Calculated properties

the Ga2CO (11-20) surface (space group No. 156) (10.0 Å thick) was studied in DFT (r2SCAN) (remark: doubtful), where its density of states within about 0.2 eV of the Fermi level equals 0.061 states/eV per atom.
Within DFT (LDA), a sheet of YCl (space group R-3m) (3 layers) is found to have a density of states within about 0.2 eV of the Fermi level of 1.568 states/eV per atom.
the D03 Fe3Co (110) surface (8.0 Å thick) was studied in DFT-PBE, where its density of states within about 0.2 eV of the Fermi level equals 0.772 states/eV per atom, its spin polarisation near the Fermi level equals -39.85 % and its largest spin moment on one atom equals 2.750 μB.
The (110) surface of TiSiGe (space group F222) (6.4 Å film) was studied in DFT-PBE, where its density of states within about 0.2 eV of the Fermi level equals 0.485 states/eV per atom.
the molybdenum mononitride (11-20) surface (space group No. 194) (5.6 Å thick) was studied in DFT (LDA), where its density of states within about 0.2 eV of the Fermi level equals 0.575 states/eV per atom.
the TiNbN2 (001) surface (space group No. 141) (6.4 Å thick) was studied in optB86b-vdW, where its density of states within about 0.2 eV of the Fermi level equals 0.523 states/eV per atom.
the Cu2Sb-type manganese aluminum germanide (100) surface (7.7 Å thick) was studied in DFT (LDA), where its density of states within about 0.2 eV of the Fermi level equals 0.632 states/eV per atom, its spin polarisation near the Fermi level equals -10.37 % and its largest spin moment on one atom equals 3.055 μB.
Within DFT-PBE, the AuCuSn2 (11-20) surface (space group No. 164) (8.6 Å thick) is found to have a density of states within about 0.2 eV of the Fermi level of 0.447 states/eV per atom.
Ge5SiC2 (space group P3m1) was studied in DFT-PBE, where its density of states within about 0.2 eV of the Fermi level equals 0.120 states/eV per atom.
Within PBE+D3(BJ), SrZrTe6 (space group No. 38) is found to have a density of states within about 0.2 eV of the Fermi level of 0.388 states/eV per atom.
AlTaCSi (space group No. 160) was studied in DFT (r2SCAN), where its density of states within about 0.2 eV of the Fermi level equals 0.251 states/eV per atom and its mean Fermi velocity equals 6.713 10⁵ m/s.
The (001) surface of LaMnSi2 (space group Cmcm) (4.0 Å film) was studied in RPBE, where its density of states within about 0.2 eV of the Fermi level equals 0.576 states/eV per atom, its spin polarisation near the Fermi level equals -16.74 % and its largest spin moment on one atom equals 3.443 μB.
C54-titanium disilicide was studied in SCAN, where its density of states within about 0.2 eV of the Fermi level equals 0.341 states/eV per atom.
MnZn (space group No. 221) was studied in DFT-PBE (remark: not the ground state), where its density of states within about 0.2 eV of the Fermi level equals 0.512 states/eV per atom, its mean Fermi velocity equals 3.104 10⁵ m/s and its largest spin moment on one atom equals 2.795 μB. Experimentally, Mn0.50Zn0.50 (alloy, β1, CsCl type, Pm-3m) has an ordered moment of 3.4 μB (for Mn, canted, total Mn moment, neutron diffraction).
Within rSCAN, the ordered W0.5Mo0.5Si2 (100) surface (space group No. 65) (9.0 Å thick) is found to have a density of states within about 0.2 eV of the Fermi level of 0.421 states/eV per atom.
Within DFT-PBEsol, the TiMoN2 (10-10) surface (space group No. 164) (12.3 Å thick) is found to have a density of states within about 0.2 eV of the Fermi level of 0.376 states/eV per atom.